Calculated properties

At the DFT (LDA) level, Ca6As2PI3 (space group C2/m) (remark: doubtful: it includes the strain energy of another functional's geometry) shows a mixing energy relative to Ca2PI and Ca2AsI in the R-3m structure of 0.494 meV per atom.
According to DFT (LDA), Ca6AsP2I3 (space group C2/m, monoclinic) (remark: doubtful: it includes the strain energy of another functional's geometry) has a mixing energy relative to Ca2PI and Ca2AsI in the R-3m structure of 0.467 meV per atom.